Th3As5S in #12, (001) face
functional: DFT-r2SCAN
remark: on (001), O next to Th, H to As and Th
barrier to splitting adsorbed H2O in r2SCAN: 0.73 eV

hexagonal MnAs, (10-10) face, slab: large
functional: learned potential, on a structure that it relaxed and DFT didn't
adsorption energy of O by a learned potential, on a structure that it relaxed and DFT didn't: 0.46 eV

K2Cr2AsS3 in R-3m
functional: DFT-r2SCAN
bulk modulus: 55 GPa

RbBa2Sr2Ca2H5S4 in #12, (100) face
functional: DFT-r2SCAN
surface energy: 0.34 J/m2

BiSbTe in Pnma, neutral Te vacancy
functional: r2SCAN+rVV10
change of the net moment by a vacancy: 0.00 μB

Rh15IrAs8 in #111, (112) face, slab: large
functional: the study of adsorption in BEEF-vdW (on RPBE's structures)
spread of the adsorption energy of H over BEEF-vdW's ensemble: 0.12 eV
spread of the adsorption energy of S over BEEF-vdW's ensemble: 0.16 eV
spread of the adsorption energy of H less that of S over BEEF-vdW's ensemble: 0.11 eV

pyrochlore Ho2Ti2O7
functional: DFT-HSE06
remark: 4f levels left out
computed least direct gap: 4.49 eV

Ga4Si7P12Te4 in #218
functional: r2SCAN+rVV10
formation energy: 0.00 eV/atom

Ac3Ge2C12 in #164
functional: r2SCAN+rVV10
volume: 15.3 Å³/atom

Zn14AuInS16 in I-42m, (213) surface
functional: DFT-r2SCAN
surface energy: 0.71 J/m2

Rh2PdGa4 in #123, (201) face
functional: r2SCAN+rVV10
surface energy: 1.38 J/m2

W3TeSe5 in #36, H in an interstitial position (H(i))
functional: r2SCAN+rVV10, against HSE06's band edges
defect's donor level, below the conduction-band bottom: 0.22 eV
defect's deepest level, from the nearer band edge: 0.22 eV
formation energy of interstitial H⁺ at the valence-band top: 0.80 eV

Rb4KAu2Br3 in #123
functional: DFT-HSE06
computed least direct gap: 2.01 eV
computed band gap with spin-orbit coupling: 0.75 eV

W3SeF16 in P-1, neutral W vacancy, W-rich
functional: r2SCAN+rVV10
formation energy: 4.68 eV

Zr19N20 in P-3m1, (0001) surface
functional: DFT-r2SCAN
surface energy: 0.21 J/m2

Rb4AsBr3 in #4, (001) face
functional: r2SCAN+rVV10
surface energy: 0.14 J/m2

FeCo2Ni2 in #139
functional: DFT-r2SCAN
density: 8.85 g/cm³
energy above competing phases: 57 meV/atom
cohesive energy: 4.73 eV/atom
states at Fermi level: 0.54 per eV per atom

TiTe3 in P21/m, (001) surface
functional: vdW-DF-cx
surface energy: 0.25 J/m2

ZrCoGe in Pnma
functional: DFT-r2SCAN
shear modulus: 84 GPa
Young's modulus: 211 GPa

CuCr2O7 in C2/c, (11-2) surface
functional: r2SCAN+U+rVV10
surface energy: 0.39 J/m2

Si3O6S in P21
functional: DFT-HSE06
computed least direct gap: 3.32 eV

GeSeS in Pc, (110) surface
functional: r2SCAN+D4
surface energy: 0.41 J/m2

W2NiPt3 in P21/m, pH: 0
functional: DFT-r2SCAN
potential at which OH adsorbs in r2SCAN: 0.18 V
electrosorption valency of OH in r2SCAN: -1.3

Li4Ti5O12 in #74
functional: DFT-HSE06
formation energy: -2.95 eV/atom

TiNiRh2 in #194, (10-10) face
functional: DFT-r2SCAN
work function: 4.54 eV

LiSnP in P63mc
functional: r2SCAN+rVV10
formation energy: -0.36 eV/atom

PtCu8 in #139, (301) face, slab: large
functional: BEEF-vdW, on RPBE's structures
adsorption energy of H by BEEF-vdW: -0.15 eV
adsorption energy of S by BEEF-vdW: -1.10 eV
adsorption energy of H less that of S by BEEF-vdW: 0.95 eV

Sc9Hf11C4N16 in #12
functional: DFT-r2SCAN
computed band gap: 0.00 eV

Rb12AuU5Br36 in #2
functional: r2SCAN+U
volume: 37.3 Å³/atom

MoZn4In8Sn3Sb16 in #115, (001) face
functional: r2SCAN+rVV10
surface energy: 0.88 J/m2

BaSrMgWO6 in #216
functional: DFT-r2SCAN
density: 6.83 g/cm³
energy above competing phases: 10 meV/atom
cohesive energy: 6.05 eV/atom

ordered Ge0.2Si0.8 in #88
functional: DFT-r2SCAN
shear modulus: 67 GPa
Young's modulus: 161 GPa
experiment: Ge0.2Si0.8 (alloy, Fd-3m): Young's modulus = 141 GPa (polycrystal, n-type, spark plasma sintered, nanoindentation)